DFT results

When B_i at the Al3Sc(111)/TiN(111) CSL interface (Ti-terminated TiN) (ground-state interstitial site, one solute per 0.87 nm² of interface, 1:4 surface-cell match, rotation angle 0°, TiN under -3.4% and -3.4% in-plane strain) is calculated with r2SCAN (remark: not checked against measurements; an idealized interface, with no sites tried inside the TiN), the segregation energy from an interstitial site in bulk Al3Sc (negative if bound) is -0.46 eV.
When an interstitial H atom at the Σ5 (310)[001] symmetric tilt boundary of L1₂ Al3Sc (one segregated atom for every 1.06 nm² of boundary) is calculated with PBEsol (remark: not checked against measurements), the segregation energy from an interstitial site in bulk Al3Sc (negative if bound) (most stable site) is -0.71 eV.
When interstitial H at the coincidence interface of Al3Sc(111) with two sheets of graphene (one solute atom per 0.87 nm², matched at 3:16 surface cells, rotated by 30°, graphene strained by 1.8% and 1.8%) is calculated with r²SCAN+rVV10 (remark: not checked against measurements; an idealized interface, with no sites tried inside the graphene), the segregation energy from an interstitial site in bulk Al3Sc (negative if bound) (most stable site) is -1.22 eV.